First-principles data

At the r²SCAN level, V11Pt [Immm] shows a mean atomic volume of 13 Å3/atom.
At the r²SCAN level, monoclinic NaHg2AlF8 [C2/m] shows an enthalpy of formation of -2.6 eV/atom.
At the r²SCAN level, triclinic Li7Nb8O24 [P1] shows a calculated energy band gap of 1.1 eV.
At the r²SCAN+U level, monoclinic LuFe4Cm3O12 [Pm] shows a Cm 6d orbital occupancy per atom of 1.2, an occupied Cm 6d band center relative to the VBM of -3.33 eV, a Cm 5f orbital occupancy per atom of 7.1, an occupied Cm 5f band center relative to the VBM of -0.82 eV, an O 2p orbital occupancy per atom of 5.0 and an occupied O 2p band center relative to the valence band maximum of -2.72 eV.
According to r²SCAN, YSc2Ag2 [Cmcm] has a reflectance at 450 nm of 44 %, a reflectance at 550 nm of 45 %, a reflectance at 633 nm of 50 % and a reflectance at 650 nm of 51 %.
According to r²SCAN, hexagonal Mg5InSn3 [P6_3/mcm] has a resistivity × MFP, worst axis of 22.0 ×10⁻¹⁶ Ω m².
According to r²SCAN + spin-orbit coupling, monoclinic Na4ThSe4 [C2/m] has a VB spin splitting of 0.00 meV, a valence-band spin-splitting strength αv of 0.00 eV Å, a spin splitting of the conduction band of 0.00 meV and a conduction-band spin-splitting coefficient α of 0.00 eV Å.
According to r²SCAN, cubic CuPd4Se8 [F-43m] has a reflectance at 450 nm of 53 %, a reflectance at 550 nm of 56 %, a reflectance at 633 nm of 54 % and a reflectance at 650 nm of 54 %.
According to r²SCAN, Ca3Zn2 [Immm] has a resistivity × MFP, worst axis of 46.5 ×10⁻¹⁶ Ω m².
At the r²SCAN+rVV10 level, TcOI2 [Immm] shows an enthalpy of formation of -0.7 eV/atom.
At the r²SCAN level, monoclinic KLiYF5 [P2_1/c] shows a distance between the nearest lithium and fluorine atoms of 1.84 Å, a distance between the nearest yttrium and fluorine atoms of 2.20 Å and a distance between the nearest potassium and fluorine atoms of 2.61 Å.
According to r²SCAN, monoclinic Pt8Cu2Sn [C2/m] has a plasma frequency of 3.37 eV, an rms electron group velocity at EF of 2.90 ×10⁵ m/s, a bulk resistivity × electron mean free path of 15.7 ×10⁻¹⁶ Ω m², a smallest principal plasma frequency of 3.21 eV, a maximum plasma energy ħω_p of 3.66 eV and a product of resistivity and electron mean free path along the most favourable axis of 14.7 ×10⁻¹⁶ Ω m².